Calculated properties

| Formula | Space group | Functional | Formation energy from the elements [eV per atom] |
|---|---|---|---|
| BaGa3Sn | No. 107 | r2SCAN meta-GGA | -0.47 |
| Sc2Fe17C2 | No. 12 | r2SCAN meta-GGA | -0.03 |